Computed values

Ti6SnSb (Pm-3, no. 200) by DFT (r2SCAN) => volume scaling exponent of the magnetic moment 0.97, bulk modulus (K) 117 GPa
Gd3Cu4Ge4 (Immm) by DFT (r2SCAN) => volume scaling exponent of the magnetic moment 0.03, bulk modulus (K) 103 GPa